Calculated properties

## fluorite-type LuH2 (Fm-3m), -1% biaxial strain in the (001) plane
PBEsol+D3(BJ) results
density of states within about 0.2 eV of the Fermi energy: 0.186 states/eV per atom
⟨v$_F$⟩: 7.335 10⁵ m/s
strain energy: 1.166 meV/atom
average in-plane stress (σ$_{xx}$ + σ$_{yy}$)/2 (tensile > 0): -1.616 GPa